Compound, Symmetry, Functional, Plasma frequency [eV], "vF,rms [×10⁵ m/s]", ρλ [×10⁻¹⁶ Ω m²], "ωp,min [eV]", Maximum plasma energy ħω_p [eV], ρ × λ (best axis) [×10⁻¹⁶ Ω m²]
Sr2BiAs2, P4/mbm, r2SCAN+rVV10, 2.90, 3.94, 30.1, 2.23, 3.90, 22.8